Simulation summary

wurtzite AlN (P63mc), neutral N interstitial, 36-atom cell, N-rich by PET-OMat-S+D3(BJ) (machine-learned potential) → ΔE_f 4.59 eV
ordered Zr0.5Ti0.5O2 (I-4m2), neutral oxygen vacancy defect (Vac_O) (next to 2 Ti and 1 Zr), under -1% of biaxial strain in the (001) plane, 30-atom cell, from the pure elements by MACE-MPA-0 (machine-learned potential) → ΔE_f 4.71 eV
Fe2Pt3Ni3 (P-4m2), neutral nickel vacancy defect (Vac_Ni) (next to 4 Fe, 4 Ni and 4 Pt), 32-atom cell, from the pure elements by DFT-PBE → ΔE_f 1.57 eV
Bi4O4Cl3Br (Amm2), neutral native bromine interstitial (Br_i), 24-atom cell, from the pure elements by DFT-PBE → ΔE_f 1.98 eV